Crystal & Symmetry & Functional & Result & experimental value \\
\hline
willemite-type Zn2GeO4 & - & DFT (r2SCAN) & clamped-ion dielectric permittivity ε(∞) 3.30; ε_0 − ε_∞ 4.57; refractive index n 1.82; birefringence δ 0.035; electronic zero-frequency reflectivity R(0) 0.084; electronic polarizability 9.63 Å³ per formula unit & refractive index = 1.802 (at 589 nm, greatest principal value) \\
triclinic In2SiS3 & P-1 & r2SCAN and r2SCAN+rVV10 & clamped-ion dielectric permittivity ε(∞) 7.98; refractive index n 2.83; birefringence δ 0.407; electronic zero-frequency reflectivity R(0) 0.228; electronic polarizability 25.1 Å³ per formula unit; max. polar LO freq. 579 cm-1 & - \\